Simulation summary

InGaZnO4 (space group P2/m), Se on O's site, Ga and Zn ordered in rows, charge +3, spin 1/2, on the O site with 1 Ga and 3 In at a mean 2.15 Å, about C1 symmetry, nucleus: Se with 1 O at 1.84 Å, 2 In at 2.50 to 2.89 Å and 1 Ga at 2.63 Å, part of the defect and with the most spin by r2SCAN on HSE06 geometries (remark: this charge is never the stable one; the isotropic part lacks core polarization; in a test radical the isotropic part was over 25% off the all-electron value) -> Fermi contact hyperfine parameter a of ⁷⁷Se 776 MHz, ⁷⁷Se anisotropic HFCC A_dip (A∥ = A_iso + 2A_dip) 242 MHz
the reaction SiCl3CH3* → CH3* + SiCl3* on Ru(0001) by rev-vdW-DF2 (remark: not checked against measurements) -> energy change of the surface reaction, each species adsorbed on its own -1.44 eV
pristine hexagonal La2O3(0001), top La atom (originally bonded to 6 O) carrying 2 hfac (the surface has 2 H on its O atoms), 1.20 nm² supercell by r2SCAN+rVV10 -> Bader charge on La 2.17 e, Σq_Bader over the ligands -1.79 e, displacement of the La atom toward the vacuum 0.07 Å, bond length from the La atom to its nearest bonded surface atom 2.33 Å, no. of La-surface bonds left 5
reaction Rh(acac)(CO)* → Rh(acac)* + CO* on Al/Rh-terminated RhAl(110), acac: acetylacetonate by r2SCAN+rVV10//rev-vdW-DF2 (remark: this method puts whole depositions too far uphill) -> energy change of the surface reaction, each species adsorbed on its own 0.21 eV
In-Ga-Zn oxide (amorphous, 5:1:6 metal atomic ratio), O atom (bonded to 1 In and 3 Zn; 3.48 Å from the defect) at an O vacancy (charge +2; the missing O was bonded to 1 In and 3 Zn; nearest metals Zn at 1.8 Å, Zn at 2.4 Å, Zn at 2.5 Å, Zn at 2.9 Å and In at 3.2 Å) by HSE06 on r2SCAN geometries (remark: such values missed their lab check; a learned potential made the glass) -> oxygen-17 quadrupolar coupling C_Q -3.41 MHz
reaction SiHI* → SiI* + H* on Si-terminated ZrSi2(021) (axes c < a < b) by harmonic transition-state theory on r2SCAN+rVV10//rev-vdW-DF2 (remark: the same calculation in rev-vdW-DF2 missed its lab check on barriers) -> log10(k_f/s⁻¹) at 200 °C 10.5, log10(k_f/s⁻¹) at 300 °C 10.9, log10(k_f/s⁻¹) at 400 °C 11.2, log10(k_rev/s⁻¹) at 300 °C, per site at unit coverages 5.1
3C-SiC (space group F-43m), N on C's site next to a vacancy of C, in its lowest form at each charge by DD-r2SCAN (remark: not checked against measurements) -> lowest principal elastic dipole moment at charge +1 and E_F = E_v (positive sign: defect expands the lattice) -16.0 eV, second-largest principal value of the elastic dipole tensor P_ij at q = +1 with the Fermi level at the valence band edge (positive sign for expansion) -14.0 eV, most positive principal value of the elastic dipole tensor for charge state +1, Fermi level pinned at the VBM (positive for an expansive defect) 8.3 eV
Co(CO)(NO)* → Co(CO)* + NO* on Al/Co-terminated CoAl(110) by harmonic transition-state theory on RPBE//rev-vdW-DF2 (remark: the saddle has no imaginary mode on a rigid slab) -> log10(k_f/s⁻¹) at 200 °C 7.9, log10(k_f/s⁻¹) at 300 °C 8.7, log10(k_f/s⁻¹) at 400 °C 9.4, log10(k_rev/s⁻¹) at 300 °C, per site at unit coverages 9.9